- Au2Cr (I4/mmm, No. 139), uniaxial [001] strain of +2.4%, laterally clamped: PBEsol+DMFT largest screened d-shell local moment in the paramagnetic phase 4.315 μ_B, maximum equal-time d-shell moment 4.404 μ_B
- Mg2BeZn2Te5 (I-4m2), -0.8% uniaxial strain along [110]: GGA-PBEsol atomic volume 29 Å3/atom